Crystal	Method	d$_{min}$(Ta–Si), adsorbate Ta to surface Si [angstrom]	Minimum Ta-Ta bond length between adsorbate and surface [angstrom]	d(Ta–Cl) in the adsorbate [angstrom]
TaCl adsorbed on Si-terminated TaSi2(10-12)	rev-vdW-DF2	2.55	3.15	2.30